We ran DFT (PBEsol) on ordered Sn₀.₅Ge₀.₄Si₀.₁ [R3m, rhombohedral] and found that its formation energy is 0.08 eV per atom.